tetragonal LaIr2B2C (I4/mmm) by HSE06 -> near-Fermi-level density of states (DOS, window half-width ≈ 0.2 eV) 0.304 states/eV per atom
TaAl (Cmmm) by OFR2 -> near-Fermi-level density of states (DOS, window half-width ≈ 0.2 eV) 0.360 states/eV per atom, average Fermi velocity 5.815 10⁵ m/s
monoclinic VZn (P21/m) by PBEsol -> near-Fermi-level density of states (DOS, window half-width ≈ 0.2 eV) 0.908 states/eV per atom, Hill shear modulus 69.16 GPa, isotropic Young's modulus in the Voigt–Reuss–Hill (VRH) scheme 180.7 GPa, ħω_p (directional average) 4.004 eV, direction-averaged ρλ 10.01 10⁻¹⁶ Ω m², Poisson's ratio (Hill) 0.306
tetragonal Hf4AgGa (I422) by AM05 -> near-Fermi-level density of states (DOS, window half-width ≈ 0.2 eV) 1.047 states/eV per atom
monoclinic SnCd3STe3 (Pm) by HSE06 -> near-Fermi-level density of states (DOS, window half-width ≈ 0.2 eV) 0.079 states/eV per atom
VPt (P4/mmm), +4.5% biaxial strain in the (100) plane by vdW-DF2 -> near-Fermi-level density of states (DOS, window half-width ≈ 0.2 eV) 1.082 states/eV per atom, average Fermi velocity 3.409 10⁵ m/s, E_strain 74.95 meV per atom, avg. in-plane stress (+ = tension) 15.86 GPa
monoclinic AuGeAs2 (C2/m) by r2SCAN -> near-Fermi-level density of states (DOS, window half-width ≈ 0.2 eV) 0.317 states/eV per atom, average Fermi velocity 9.251 10⁵ m/s
tetragonal ScYInGa (P4mm), lattice fixed to that of LaYInGa by HISS+SOC -> near-Fermi-level density of states (DOS, window half-width ≈ 0.2 eV) 0.533 states/eV per atom, average Fermi velocity 5.546 10⁵ m/s
B20 PtAl (P213), uniaxial strain ε = +3.6% along [111] by r²SCAN-L -> near-Fermi-level density of states (DOS, window half-width ≈ 0.2 eV) 0.223 states/eV per atom, E_strain 10.67 meV per atom, applied uniaxial stress (σ > 0 for tension) 6.362 GPa
cubic Ni7Ge (Fm-3m) by MS1 -> near-Fermi-level density of states (DOS, window half-width ≈ 0.2 eV) 0.779 states/eV per atom, electron spin polarization in an energy window around E_F -59.42 %, largest single-site spin moment (m_max) 0.931 μ_B
orthorhombic Hf2TiN (Immm) by PBEsol -> near-Fermi-level density of states (DOS, window half-width ≈ 0.2 eV) 0.602 states/eV per atom, average Fermi velocity 3.350 10⁵ m/s, Hill shear modulus 85.10 GPa, isotropic Young's modulus in the Voigt–Reuss–Hill (VRH) scheme 217.9 GPa, ħω_p (directional average) 3.717 eV, direction-averaged ρλ 14.72 10⁻¹⁶ Ω m²
rhombohedral Cu5Sn (R32), lattice fixed to that of Cu5Ge by AM05 -> near-Fermi-level density of states (DOS, window half-width ≈ 0.2 eV) 0.265 states/eV per atom
orthorhombic Pt5Cd (Cmmm) by LDA -> near-Fermi-level density of states (DOS, window half-width ≈ 0.2 eV) 0.969 states/eV per atom
tetragonal Zr2HfGa5 (I4mm) by optB88-vdW -> near-Fermi-level density of states (DOS, window half-width ≈ 0.2 eV) 0.440 states/eV per atom
trigonal Tl4Bi (P-3m1) by PBEsol -> near-Fermi-level density of states (DOS, window half-width ≈ 0.2 eV) 0.460 states/eV per atom
cubic Co2NiGa (F-43m) by HSE06 -> near-Fermi-level density of states (DOS, window half-width ≈ 0.2 eV) 0.441 states/eV per atom, electron spin polarization in an energy window around E_F -43.17 %, largest single-site spin moment (m_max) 2.160 μ_B
cubic Ni3SnN (Pm-3m), under biaxial strain of -3% in the (111) plane by optB88-vdW -> near-Fermi-level density of states (DOS, window half-width ≈ 0.2 eV) 0.760 states/eV per atom, E_strain 10.87 meV per atom, avg. in-plane stress (+ = tension) -5.038 GPa
tetragonal ScHf2Pt3 (P4/mmm) by HSE06 -> near-Fermi-level density of states (DOS, window half-width ≈ 0.2 eV) 0.468 states/eV per atom
orthorhombic VMo3 (Immm) by PBEsol -> near-Fermi-level density of states (DOS, window half-width ≈ 0.2 eV) 0.503 states/eV per atom, average Fermi velocity 6.697 10⁵ m/s, Hill shear modulus 114.2 GPa, isotropic Young's modulus in the Voigt–Reuss–Hill (VRH) scheme 299.3 GPa, ħω_p (directional average) 7.401 eV, direction-averaged ρλ 7.430 10⁻¹⁶ Ω m²
gamma'-MoC (P63/mmc), at 4 GPa by r²SCAN+SOC -> near-Fermi-level density of states (DOS, window half-width ≈ 0.2 eV) 0.328 states/eV per atom
cubic InNiBi (F-43m), lattice fixed to that of InNiSb by LDA (VWN) -> near-Fermi-level density of states (DOS, window half-width ≈ 0.2 eV) 0.388 states/eV per atom, average Fermi velocity 8.035 10⁵ m/s, largest single-site spin moment (m_max) 0.000 μ_B
cubic MgY3C (Pm-3m) by AM05 -> near-Fermi-level density of states (DOS, window half-width ≈ 0.2 eV) 1.388 states/eV per atom
hexagonal LaCu2Sn3 (P6/mmm), lattice fixed to that of LaCu2Ga3 by PBEsol -> near-Fermi-level density of states (DOS, window half-width ≈ 0.2 eV) 0.280 states/eV per atom
tetragonal Y2LuAlO (P4/mmm), P = 15 GPa by TASK -> near-Fermi-level density of states (DOS, window half-width ≈ 0.2 eV) 0.462 states/eV per atom